orthorhombic Bi2CsNiRb (Cmcm) by hybrid DFT (HSE06) (remark: doubtful: it includes the strain energy of another functional's geometry) -> Cs2NiBi2–Rb2NiBi2 mixing energy (Cmcm endmembers as reference) -15.57 meV/atom